Computed values

HSE06 at r²SCAN's lattice gives a vacancy of Si next to interstitial H in diamond cubic Si [Fd-3m] (charge -1, C3v symmetry) (remark: the ground state's spin is unsure) a bond length r(H–Si) at the defect centre (64-site cell, one-point Brillouin-zone sampling) of 1.496 angstrom.